Calculations on trigonal GaInN3Sc [P3m1] (-2.4% biaxial strain in the (10-10) plane, other dimensions held) with WC (remark: doubtful) yield a hole conductivity effective mass (directional harmonic mean) of 0.660 mₑ. With GGA-PBEsol, we obtain for α-cristobalite SiO2 [P41212] (+2.4% uniaxial strain along [100]) a hole conductivity effective mass (directional harmonic mean) of 1.697 mₑ, an energy difference ΔE with respect to the unstrained lattice of 0.880 meV atom⁻¹ and an axial stress under uniaxial loading (tensile positive) of 1.151 GPa. With GGA-PBE, we obtain for tetragonal GeN8Si5 [I-4] (-3% biaxial strain in the (001) plane) (remark: doubtful) a hole conductivity effective mass (directional harmonic mean) of 1.317 mₑ and an energy difference ΔE with respect to the unstrained lattice of 19.27 meV atom⁻¹. With r²SCAN, we obtain for monoclinic Al3N8Sc3Y2 [Cm] a hole conductivity effective mass (directional harmonic mean) of 1.025 mₑ.